Computed values

Cu adatom on a freestanding 2H-WSe2 monolayer / DFT-HSE06 (remark: not checked against measurements) / ΔH_f(q = 0) vs fcc Cu 2.51 eV